DFT results

The reaction InMe3 → InMe2* + Me* (dissociative adsorption) on bare Si(100), with buckled dimers (p(2×2)) (A_cell = 1.18 nm²) was studied in r²SCAN+rVV10, where its d(In–Si) of the new bond in the product equals 2.58 Å and its d(C–Si) of the new bond in the product equals 1.89 Å.